First-principles data

Compound	Symmetry	System	Method	Remark	Result
Pb<sub>4</sub>SnS<sub>4</sub>Se(010) surface	Imm2	11.8 Å slab	HISS+SOC	doubtful: it includes the strain energy of another functional's geometry	surface energy σ 0.0 J m⁻²
Zr<sub>4</sub>NbCN<sub>4</sub>	Cm	neutral N interstitial, 30-atom simulation cell, with respect to the elemental phases	r2SCAN+SOC	doubtful: it includes the strain energy of another functional's geometry	formation enthalpy 2.4 eV
GaAl3N3Sb	P3m1	sheet, 2 layers	DFT (r2SCAN)	doubtful	electronic DOS in a window of about ±0.2 eV centered on the Fermi energy 0.188 states/eV per atom
Ga2TaSbO8	Cmmm	Ge substituting for Ga, 1 in 8	hybrid DFT (HSE06)	doubtful	total magnetic moment per cell 0.000 μB; maximum spin magnetic moment on a single atom 0.000 μB
HfAu<sub>5</sub>Zn<sub>4</sub>	P4/mmm	-	hybrid DFT (HSE06)	-	computed band-gap energy 0.0 eV
RhCoZnGa	F-43m	neutral Rh-on-Co antisite, 32-atom cell	DFT (r2SCAN)	-	mean radial displacement of the defect's first coordination shell (positive outward) 0.031 Å; maximum host-atom displacement Δr<sub>max</sub> 0.033 Å
Zr4NiS8	C2/m	(100) surface, 4.2 Å film	DFT-PBEsol	-	electronic DOS in a window of about ±0.2 eV centered on the Fermi energy 0.538 states/eV per atom
Sc<sub>4</sub>RhAg<sub>3</sub>	P4/mmm	-	r2SCAN+rVV10	-	V/N 19 Å³ per atom
MgCd3S4	P3m1	Au substituting for Cd (site 1 of 3), 1 in 12	hybrid DFT (HSE06)	doubtful: a missing or small moment may come from starting with too little spin, or none	computed largest E<sub>g</sub> near the Fermi energy 1.856 eV; computed gap between the highest occupied and lowest unoccupied levels 0.000 eV; total magnetic moment per cell 0.000 μB; maximum spin magnetic moment on a single atom 0.000 μB
SrCoNi<sub>2</sub>(11-20) surface	R-3m	8.0 Å slab	DFT-PBEsol	-	electronic DOS in a window of about ±0.2 eV centered on the Fermi energy 1.212 states/eV per atom; spin polarisation of the electronic states near the Fermi level -59.17 %; maximum spin magnetic moment on a single atom 1.715 μB
Ba2CaRuO6	Fm-3m	-	DFT (r2SCAN)	not the ground state	net magnetic moment μ 0.2 Bohr magnetons per atom
Y<sub>3</sub>Ag<sub>2</sub>PdSi<sub>2</sub>Ge	Amm2	-	PET-OMat-S (machine-learned potential)	-	Hill shear modulus 46.31 GPa; Hill-averaged Young's modulus 118.3 GPa; frequency of the highest optical mode at Γ in the computed cell 275.9 cm-1; Y<sub>3</sub>Ag<sub>3</sub>Si<sub>2</sub>Ge–Y<sub>3</sub>Pd<sub>3</sub>Si<sub>2</sub>Ge mixing energy (P-62m endmembers as reference) 2.334 meV/atom; ν<sub>VRH</sub> 0.278; longitudinal wave speed c<sub>L</sub> in a polycrystal 4.768 km s⁻¹
PbGeI<sub>4</sub>	C2/m	freestanding sheet, 3-layer slab	hybrid DFT (HSE06)	-	electron affinity (EA) 3.7 eV
stannite Cu<sub>2</sub>HgSnSe<sub>4</sub>	I-42m	Mg dopant on a Cu site, site fraction 1/8	DFT-PBEsol	-	substitutional energy -1.4 eV
AgCu<sub>3</sub>(100) surface	P4/nmm	6.8 Å slab	DFT-PBEsol	-	surface energy σ 1.6 J m⁻²
Au<sub>3</sub>InBi<sub>2</sub>	C2/m	-	vdW-DF3-opt2	doubtful	electronic DOS in a window of about ±0.4 eV centered on the Fermi energy 0.321 states/eV per atom